formula, space group, functional, mean distance from Zr to its 2 nearest neighbours [Å], mean distance from Hf to its 2 nearest neighbours [Å]
HfZr2O, "C2, No. 5", DFT (r2SCAN), 2.276, 2.234
Hf2ZrO, C2, DFT (r2SCAN), 2.274, 2.238
Hf3Zr3C2P2, "Cm, No. 8", DFT (r2SCAN), 2.320, 2.273